At the DFT (r2SCAN) level, Si on Hf's site next to interstitial O in HfZrO4 (space group Pc) (polar orthorhombic phase, Hf and Zr in alternate (001) planes, charge -2, at a 3-fold site of O, C1 symmetry) shows a mean separation of the defect's silicon atom from 4 neighbouring oxygen atoms of 1.679 angstrom and a total spin moment m_spin of 0 Bohr magnetons.
At the RPBE at r2SCAN's lattice level, a defect pair of an O vacancy defect and Zr-site Si in monoclinic zirconia (space group P21/c) (charge state +2, on 4-fold and 3-fold coordinated O sites, C1 symmetry) shows a mean separation of the defect's silicon atom from 4 neighbouring oxygen atoms of 1.693 angstrom.
At the DFT (r2SCAN) level, a defect pair of Ge-site Si and Ge-site Sb in tetragonal germanium dioxide (defect charge +1, point group C2v) shows a mean separation of the defect's silicon atom from 4 neighbouring oxygen atoms of 1.785 angstrom and a total spin moment m_spin of 0 Bohr magnetons.
At the HSE06 at r2SCAN's lattice level, Si on Hf's site next to a vacancy of O in HfO2 (space group Pca21) (charge +2, at a 3-fold site of O, C1 symmetry) (remark: the structure may be metastable in r2SCAN) shows a mean separation of the defect's silicon atom from 4 neighbouring oxygen atoms of 1.678 angstrom.